Calculated properties

initially bare ZrN(100), after adsorbing 14.3 Br per nm², 0.84 nm² cell by r²SCAN+rVV10 (remark: a rebuilt layer, which a real surface needn't reach; its electronic state is in doubt) → mean atoms-in-molecules (AIM) charge by Bader partitioning for added Br with Zr coordination number 2 -0.62 e, d_Br-Zr (avg.), added Br bound to 2 Zr 2.763 Å
third transition state in the aqueous cleavage of the Si-Si bond of Si(OH)3-Si(OH)3 (a cluster model of silicon) by F⁻, 3 further explicit waters, etchant at 1 mol/L, associative path; at this point: H transfer by B3LYP-D4/C-PCM → Si-Si bond distance (bond to the leaving group) 3.851 Å, imaginary frequency (absolute value) 794 cm^-1